DFT results

Task: estimate the rev-vdW-DF2 result for a nanosheet of tungsten diselenide (180°-twisted bilayer with Se in the hollow position).
Answer: unit-cell parameter a 3.302 angstrom, average nearest-neighbour interatomic distance 2.543 angstrom, thickness between the outermost atoms 10.07 angstrom and distance between the centres of the two layers 6.703 angstrom

Q: What does GFN1-xTB (tight binding) give for InGaN2 (P3m1, No. 156)?
A: The average volume per atom is 15.0 A^3/atom.